Simulation summary

We ran HSE06 hybrid DFT on a neutral S vacancy defect in Ga2SSe2 (Cm) (supercell of 30 atoms) and found that its computed energy of the lowest unoccupied state relative to the highest occupied state is 0.693 eV. We ran r2SCAN meta-GGA on a substitutional Si impurity at the As site (site 2 of 4) in As4In6NP (Pm) (on 1 of 8 sublattice sites) and found that its computed energy of the lowest unoccupied state relative to the highest occupied state is 0.000 eV. We ran revPBE0 on a substitutional Se impurity at the I site in Cs2I6ScTl (R-3) (on 1 of 18 sublattice sites) and found that its computed energy of the lowest unoccupied state relative to the highest occupied state is 1.975 eV, its net spin magnetic moment per cell is 1 μB and its largest atomic spin magnetic moment is 0.394 μB. We ran DFT (PBEsol) on Te substituting for Sb (site 3 of 3) in In4AlSb5 (I-4m2) (4% Te) and found that its computed energy of the lowest unoccupied state relative to the highest occupied state is 0.000 eV. We ran HSE06 hybrid DFT on a substitutional Ni impurity at the Rh site in La7Rh3 (P63mc) (on 1 of 12 sublattice sites) (remark: doubtful: the moment doesn't fit the electron count, so bands are partly filled on this k-mesh) and found that its computed energy of the lowest unoccupied state relative to the highest occupied state is 0.000 eV, its net spin magnetic moment per cell is 5.757 μB and its largest atomic spin magnetic moment is 0.129 μB. We ran vdW-DF3-opt1 on InGa2As3 (P31m) and found that its computed energy of the lowest unoccupied state relative to the highest occupied state is 0.000 eV. We ran r2SCAN meta-GGA on a neutral As vacancy defect (site 2 of 7) in As7GaIn7P (P1) (supercell of 32 atoms) and found that its computed energy of the lowest unoccupied state relative to the highest occupied state is 0.000 eV. We ran HSE06 hybrid DFT on a substitutional Si impurity at the O site in 2H-CuO2Sc (Si doping level: 25%) and found that its computed energy of the lowest unoccupied state relative to the highest occupied state is 0.000 eV.